First-principles data

r²SCAN on r²SCAN+rVV10 geometries gives a surface Mo atom (bonded to 10 Mo, and to O of the adsorbate; level with the adsorbate-free surface's top heavy atom; one of 3 alike) beside intact adsorbed OH on adsorbate-free Mo(110) (θ = 0.89 nm⁻²) a Bader charge of Mo (ground state) of 0.15 e, a Bader charge of Mo (with the core hole, counting its charge) of -0.26 e and a range of the initial-state Mo 3d5/2 shifts over the like atoms (highest less lowest) of 0.10 eV.